Computed values

| Crystal | Space group | Case | Functional | Remark | Result | measured |
|---|---|---|---|---|---|---|
| TaRuGe | P-6m2 | - | WC | - | computed energy band gap 0.00 eV | - |
| Sc4RuAg3 | P4/mmm | (110) surface, 9.2 Å film | r2SCAN | - | average nearest-neighbor distance 2.786 Å; film thickness measured between the outermost atomic centers 7.220 Å; minimum interatomic distance 2.603 Å | - |
| Ca₂O₂Cl₃ | C2/m | - | r2SCAN | - | minimum interatomic distance 1.343 Å | - |
| Na₂AgCl₃ | I4/mmm | (001)-oriented surface, slab thickness = 8.3 Å | LAK | doubtful: it includes the strain energy of another functional's geometry | surface energy per unit area 0.24 J/m² | - |
| YSc₂Al₃N₆ | P-3m1 | substitutional P impurity at the N site (next to 6 Al), 1 out of 24 | TM | doubtful: it includes the strain energy of another functional's geometry | substitutional energy 3.40 eV | - |
| Sb₂SeTe₂ | P2/m | isolated sheet, number of layers: 1 | rVV10 | - | ionization potential 5.38 eV | - |
| Ti₂V₂C₃N | R-3m | (11-20)-oriented surface, slab thickness = 5.9 Å | HSE06 | - | work function φ 4.04 eV | - |
| Ti₂FeRh₅B₂ | P4/mbm | - | r2SCAN | - | unit-cell edge length a 9.093 Å; unit-cell edge length c 3.033 Å | a = 9.083, c = 3.013 Å (298 K) |
| LiVSe₂ | R3m | substitutional Mg impurity at the vanadium site, 1 out of 7 | r2SCAN+rVV10 | doubtful: it includes the strain energy of another functional's geometry | substitutional energy -1.05 eV | - |
| CaNbB₄ | - | slab cut parallel to the (11-20) plane, ca. 8 Å thick, outermost calcium exchanged for barium | r2SCAN | - | computed energy band gap 0.00 eV | - |
| Pt₂Al₃ | P-3m1 | substitutional Sc impurity at the Al site (6-fold site), 1 out of 18 | MVS | - | average DOS within approximately ±0.4 eV of the Fermi level 0.207 states/eV per atom | - |
| SbVO₄ | P2₁/c | (001)-oriented surface, slab thickness = 10.3 Å | WC | not the ground state; doubtful: it includes the strain energy of another functional's geometry | surface energy per unit area 0.08 J/m² | - |
| Mg3ZnO4 | Cm | (010) surface, 4.9 Å film | r2SCAN+D3(BJ) | - | electron affinity χ 2.64 eV | - |
| Sc₅Bi₄Se | I4/mmm | (001)-oriented surface, slab thickness = 14.6 Å | optPBE-vdW | - | work function φ 4.08 eV | - |
| YNi₂Zn₃ | P6/mmm | neutral Y on the Ni site, 36-atom simulation cell, with respect to the elemental phases | HSE06 | doubtful: it includes the strain energy of another functional's geometry | formation energy 2.19 eV | - |
| SrCa₇N₄H₄ | R3m | - | PBEsol | doubtful | electron band mass 0.73 m0 | - |
| Rh₅Sn | Cmmm | (010)-oriented surface, slab thickness = 5.8 Å | r2SCAN+SOC | doubtful: it includes the strain energy of another functional's geometry | surface energy per unit area 2.60 J/m² | - |
| Hf5Te4 | I4/m | Mo substituting for Hf (12-fold site), 1 in 15 | r2SCAN | - | substitutional energy 0.49 eV | - |
| TiTa₂VSi₈ | C2 | neutral Ta vacancy, 36-atom simulation cell, with respect to the elemental phases | rev-vdW-DF2 | doubtful: it includes the strain energy of another functional's geometry | formation energy 0.93 eV | - |
| Cu₂SnBr₆ | - | isolated sheet | r2SCAN | - | ionization potential 5.98 eV | - |
| GeSiCSn | Cm | substitutional Al impurity at the Ge site (site 1 of 3), 1 out of 6 | HSE06 | - | substitutional energy 0.84 eV | - |
| RhAuIn4 | P4/mmm | (101) surface, 14.8 Å film | HSEsol | doubtful | average DOS within approximately ±0.2 eV of the Fermi level 0.394 states/eV per atom | - |
| Mn₃Co | Fm-3m | - | HSE06 | doubtful: it includes the strain energy of another functional's geometry | ΔH_f 0.19 eV/atom | - |
| Y₂Pt | Pnma | - | PET-OMat-S (machine-learned potential) | - | V/N 25.3 Å³ per atom | - |